DFT results

| compound | symmetry | functional | remark | result |
|---|---|---|---|---|
| LaPbO2Cl | I4mm | MVS | - | harmonic mean of the directional hole effective masses 2.056 m_0 |
| monoclinic MgZn<sub>5</sub>CdSe<sub>7</sub> | Cm, no. 8 | rev-vdW-DF2 | - | harmonic mean of the directional hole effective masses 0.267 m_0 |
| tetragonal ordered Cs<sub>1.5</sub>K<sub>0.5</sub>Te | P-4m2, no. 115 | r2SCAN-L | - | harmonic mean of the directional hole effective masses 2.135 m_0 |
| orthorhombic Na<sub>2</sub>ZrO<sub>3</sub> | Cmmm, no. 65 | r²SCAN | doubtful | harmonic mean of the directional hole effective masses 1.391 m_0 |
| rhombohedral Mg<sub>3</sub>Ga<sub>2</sub>O<sub>6</sub> | R3m, no. 160 | r2SCAN+D3(BJ)-ATM | - | harmonic mean of the directional hole effective masses 2.618 m_0 |
| monoclinic Mg<sub>3</sub>ZrTi<sub>2</sub>N<sub>6</sub> | C2/m, no. 12 | r²SCAN | - | harmonic mean of the directional hole effective masses 0.447 m_0; highest Γ-point phonon frequency of the simulation cell 698.0 1/cm; E<sub>mix</sub> (ref. MgTiN<sub>2</sub> and MgZrN<sub>2</sub>, both R-3m) 23.53 meV/atom |
| rhombohedral Zn<sub>3</sub>InAlSe<sub>5</sub>S | R3, no. 146 | optB88-vdW | - | harmonic mean of the directional hole effective masses 0.540 m_0; E<sub>mix</sub> (ref. Zn<sub>3</sub>InAlSe<sub>6</sub> and Zn<sub>3</sub>InAlS<sub>6</sub>, both R3) 0.891 meV/atom |
| trigonal BeCd<sub>5</sub>Se<sub>2</sub>Te<sub>4</sub> | P3m1, no. 156 | AM05 | doubtful: the gap is so narrow that the bands may be inverted | harmonic mean of the directional hole effective masses 0.186 m_0 |
| Li2ZnGeS2Se2 | C2 | r²SCAN | doubtful | harmonic mean of the directional hole effective masses 1.300 m_0 |
| tetragonal SrSnN<sub>2</sub> | I-42d, no. 122 | GLLB-SC | - | harmonic mean of the directional hole effective masses 1.054 m_0 |
| rhombohedral TlHCl<sub>2</sub> | R-3m, no. 166 | PBEsol | - | harmonic mean of the directional hole effective masses 2.590 m_0; G<sub>H</sub> 1.27 GPa; isotropic Young's modulus in the Voigt–Reuss–Hill (VRH) scheme 3.69 GPa; C<sub>11</sub> 16.03 GPa; C<sub>12</sub> 13.24 GPa |
| KRbAsOF5 | Imm2 | AM05 | doubtful | harmonic mean of the directional hole effective masses 4.121 m_0 |
| LiN3 | I4/mcm | LDA | - | harmonic mean of the directional hole effective masses 1.326 m_0 |
| tetragonal CsNaCdSnS<sub>4</sub> | I-4, no. 82 | r²SCAN | - | harmonic mean of the directional hole effective masses 1.119 m_0 |
| cubic CsRbS | F-43m, no. 216 | LDA | doubtful | harmonic mean of the directional hole effective masses 2.214 m_0 |
| SrCdSSe | R3m | r2SCAN+D3(BJ)-ATM | - | harmonic mean of the directional hole effective masses 0.565 m_0 |
| orthorhombic Li<sub>2</sub>SrGeSe<sub>2</sub>S<sub>2</sub> | Fmm2, no. 42 | r2SCAN+SOC | - | harmonic mean of the directional hole effective masses 0.766 m_0 |
| tetragonal Mg<sub>2</sub>CuAlSe<sub>4</sub> | I-42m, no. 121 | r2SCAN+D4+SOC | - | harmonic mean of the directional hole effective masses 0.862 m_0 |
| orthorhombic LuCN<sub>2</sub>F | Cmcm, no. 63 | LDA | - | harmonic mean of the directional hole effective masses 0.878 m_0; G<sub>H</sub> 64.54 GPa; isotropic Young's modulus in the Voigt–Reuss–Hill (VRH) scheme 162.8 GPa; Poisson's ratio ν<sub>H</sub> in the Hill approximation 0.261; longitudinal wave velocity of the polycrystalline aggregate 5.205 km s⁻¹ |
| monoclinic NaAuSnSe<sub>2</sub> | P2/c, no. 13 | r²SCAN | - | harmonic mean of the directional hole effective masses 0.448 m_0 |
| cubic Ca<sub>3</sub>SnTe<sub>4</sub> | Pm-3m, no. 221 | r²SCAN | - | harmonic mean of the directional hole effective masses 0.063 m_0 |
| cubic LiAg<sub>3</sub>HfSe<sub>4</sub> | P-43m, no. 215 | PBEsol | - | harmonic mean of the directional hole effective masses 0.570 m_0; G<sub>H</sub> 14.18 GPa; isotropic Young's modulus in the Voigt–Reuss–Hill (VRH) scheme 37.44 GPa; C<sub>11</sub> 61.39 GPa; C<sub>12</sub> 21.27 GPa |
| tetragonal Ca<sub>4</sub>PbO<sub>5</sub> | I4/m, no. 87 | PBEsol | doubtful | harmonic mean of the directional hole effective masses 0.468 m_0 |
| trigonal Sc<sub>2</sub>CF<sub>2</sub> | P-3m1, no. 164 | rVV10 | doubtful | harmonic mean of the directional hole effective masses 1.079 m_0 |
| In5Al3Sb8 | Cm | vdW-DF-cx | doubtful: the gap is so narrow that the bands may be inverted | harmonic mean of the directional hole effective masses 0.053 m_0 |
| tetragonal AgIn<sub>4</sub>AlSe<sub>8</sub> | P-42m, no. 111 | r²SCAN | doubtful | harmonic mean of the directional hole effective masses 1.034 m_0 |
| orthorhombic BaCaZnSb<sub>2</sub> | Cmc2<sub>1</sub>, no. 36 | r2SCAN+SOC | doubtful: the gap is so narrow that the bands may be inverted | harmonic mean of the directional hole effective masses 0.258 m_0 |
| CdMg3Se2STe | Cm | LDA | doubtful | harmonic mean of the directional hole effective masses 0.398 m_0 |
| trigonal GaSc<sub>2</sub>Al<sub>3</sub>N<sub>6</sub> | P3m1, no. 156 | PBEsol | - | harmonic mean of the directional hole effective masses 0.636 m_0 |
| tetragonal MgCu<sub>2</sub>SiSe<sub>4</sub> | I-42m, no. 121 | LDA | - | harmonic mean of the directional hole effective masses 0.281 m_0 |
| CsRb5Cl2Br4 | C2/m | HSE12 | - | harmonic mean of the directional hole effective masses 1.854 m_0; G<sub>H</sub> 6.84 GPa; isotropic Young's modulus in the Voigt–Reuss–Hill (VRH) scheme 17.46 GPa; highest Γ-point phonon frequency of the simulation cell 111.0 1/cm; E<sub>mix</sub> (ref. Cs<sub>3</sub>ClBr<sub>2</sub> and Rb<sub>3</sub>ClBr<sub>2</sub>, both Immm) 2.705 meV/atom; Poisson's ratio ν<sub>H</sub> in the Hill approximation 0.276 |
| tetragonal GeSbO<sub>2</sub>I | I4mm, no. 107 | WC | - | harmonic mean of the directional hole effective masses 0.635 m_0 |